Within DFT (r2SCAN), cubic antiperovskite Mg$_3$NSb is found to have a mean atomic volume of 16 Å³ per atom.
Within DFT (r2SCAN), the niobium oxide Nb$_2$O$_3$ (P4, tetragonal) is found to have a mean atomic volume of 12 Å³ per atom.
Mn4NiIr (P4/mmm) was studied in DFT (r2SCAN), where its mean atomic volume equals 13 Å³ per atom.
Within DFT (r2SCAN), Y5N4 (P-3m1) is found to have a mean atomic volume of 17 Å³ per atom.
Within DFT (r2SCAN), Ba$_3$S$_2$Te (Pnma, orthorhombic) is found to have a mean atomic volume of 37 Å³ per atom.
CuCF6 (P21) was studied in r²SCAN+rVV10, where its mean atomic volume equals 13 Å³ per atom.
the lutetium copper oxide Lu$_3$CuO$_6$ (P-1, triclinic) was studied in r²SCAN+U, where its mean atomic volume equals 12 Å³ per atom.
the yttrium nickel hafnium nitride Y$_3$NiHfN$_5$ (C2/m, monoclinic) was studied in DFT (r2SCAN), where its mean atomic volume equals 13 Å³ per atom.
CO$_4$Zr$_3$ (P-3m1, trigonal) was studied in r²SCAN+rVV10, where its mean atomic volume equals 12 Å³ per atom.
Within DFT (r2SCAN), Fe$_2$OS$_2$Sr (Pmmn, orthorhombic) is found to have a mean atomic volume of 19 Å³ per atom.
Within r²SCAN+rVV10, Mo$_2$O$_7$Si (P2$_1$/m, monoclinic) is found to have a mean atomic volume of 12 Å³ per atom.
GeNbO$_4$ (P1, triclinic) was studied in DFT (r2SCAN), where its mean atomic volume equals 13 Å³ per atom.